crystal  symmetry  theory  remark  result
Zr3RuCu2  P-3m1  r2SCAN meta-GGA  -  electric field gradient Vzz at Ru -1.51 ×10²¹ V/m²; asymmetry parameter η of the Ru EFG tensor 0.00; magnitude of CQ(Ru) 16.7 MHz; highest nuclear quadrupole resonance frequency of ruthenium 5.02 MHz; electric field gradient Vzz at Cu -0.10 ×10²¹ V/m²; asymmetry parameter η of the Cu EFG tensor 0.00
Ba2RhPd3In4  P-4m2  r2SCAN meta-GGA  -  enthalpy of formation -0.6 eV/atom
Y2Mo2O7  I41/a  r2SCAN+U  -  B/G 2.11; longitudinal wave velocity 7.37 km s⁻¹; shear sound velocity 3.97 km s⁻¹; Debye velocity 4.43 km s⁻¹; Debye temperature θD 570 K; minimum lattice thermal conductivity 1.6 W/(m K)
Ga3Al2  Fdd2  r2SCAN meta-GGA  -  n(Ga 4s) per atom summed over filled states 1.2; occupied Ga 4s band centre relative to EF -5.70 eV; n(Ga 4p) per atom summed over filled states 2.0; occupied Ga 4p band centre relative to EF -4.03 eV; n(Al 3p) per atom summed over filled states 1.9; occupied Al 3p band centre relative to EF -4.57 eV
Sr3Au5  Cmcm  r2SCAN meta-GGA  metallic, and in good metals electrons carry most of the heat  B/G 2.19; longitudinal wave velocity 2.56 km s⁻¹; shear sound velocity 1.37 km s⁻¹; Debye velocity 1.53 km s⁻¹; Debye temperature θD 153 K; minimum lattice thermal conductivity 0.33 W/(m K)
MgTiPdIn  P4mm  r2SCAN meta-GGA  -  reflectance at 450 nm 55 %; reflectance at 550 nm 52 %; reflectance at 633 nm 52 %; reflectance at 650 nm 53 %
Sr4ScV3O12  I4/mmm  r2SCAN+U  -  hole effective mass in the ab plane 2.5 mₑ; effective hole mass along the crystallographic c axis 11 mₑ
Sr2CoO4  Cmce  r2SCAN+U  -  elastic constant C11 221 GPa; elastic constant C12 76.6 GPa; elastic constant C13 76.6 GPa; elastic constant C22 201 GPa; elastic constant C23 63.7 GPa; elastic constant C33 201 GPa
Cs2RbGe2Cl7  C2/m  r2SCAN+rVV10  -  ΔE(VB1–VB2) 0.46 eV
Pd2VSe4  C2/m  r2SCAN meta-GGA  -  n(Pd 4d) per atom summed over filled states 8.9; occupied Pd 4d band centre relative to EF -3.47 eV; n(V 3d) per atom summed over filled states 3.8; occupied V 3d band centre relative to EF -1.97 eV; n(Se 4p) per atom summed over filled states 4.4; occupied Se 4p band centre relative to EF -3.83 eV
Y2AuZn4Al3  P-4m2  r2SCAN meta-GGA  -  n(Al 3p) per atom summed over filled states 3.0; occupied Al 3p band centre relative to EF -2.85 eV
CuCo2Fe3(PO4)6  R3  r2SCAN+U shifted to the HSE06 gap  -  long-wavelength refractive index 2.16; electronic contribution to the dielectric constant 4.64; 589 nm refractive index 2.68; birefringence Δn at long wavelengths 0.060; birefringence (λ = 589 nm) 0.261; direct-transition absorption onset at α = 1 × 10⁴ cm⁻¹ 1.80 eV
Zr2Ti3Co2  C2/m  r2SCAN meta-GGA  -  N(EF) 1.01 per eV per atom
PtAuAl4  P4/mmm  r2SCAN meta-GGA  -  elastic constant C11 188 GPa; elastic constant C12 91.1 GPa; elastic constant C13 106 GPa; elastic constant C33 167 GPa; elastic constant C44 52.1 GPa; elastic constant C66 34.0 GPa
Fe2OBr2  Fddd  r2SCAN+U shifted to the HSE06 gap  -  long-wavelength refractive index 2.12; electronic contribution to the dielectric constant 4.49; 589 nm refractive index 2.19; birefringence Δn at long wavelengths 0.039; birefringence (λ = 589 nm) 0.035; Abbe value 20
Co5Ni2Rh  Pmmn  r2SCAN meta-GGA  -  average volume of cobalt atoms by Bader partitioning 10.6 Å³; average volume of nickel atoms by Bader partitioning 10.7 Å³; average volume of rhodium atoms by Bader partitioning 14.5 Å³
C3H10N9NaO5  Pc  r2SCAN+rVV10 shifted to the HSE06 gap  -  long-wavelength refractive index 1.69; electronic contribution to the dielectric constant 2.85; 589 nm refractive index 1.73; birefringence Δn at long wavelengths 0.293; birefringence (λ = 589 nm) 0.326; Abbe value 24
Na2MnScTe4  P2/m  r2SCAN+rVV10  -  average Bader charge of Na 0.84 e; average Bader charge of Mn 1.02 e; average Bader charge of Sc 1.70 e; average Bader charge of Te -1.10 e
ScHf4Zr3N8  R-3m  r2SCAN meta-GGA  -  real part ε1 of the complex permittivity for 633 nm light -13; Im(ε) at 633 nm 1.6
LiTl2UCl6  P21/c  r2SCAN+U  -  magnetic moment 0.3 μB per atom
CrMn2Pt  P4/mmm  r2SCAN meta-GGA  -  enthalpy of formation -0.5 eV/atom
marcasite ferrous disulfide  -  r2SCAN meta-GGA  -  electron effective mass m* 1.50 mₑ
MoMnAl  I4mm  r2SCAN meta-GGA  -  logarithmic derivative of the magnetic moment with respect to volume 1.50; bulk modulus (K) 142 GPa
Rb2BeTe2  Ibam  r2SCAN+rVV10  -  Be–Te nearest-neighbor distance 2.52 Å; Rb–Be nearest-neighbor distance 3.59 Å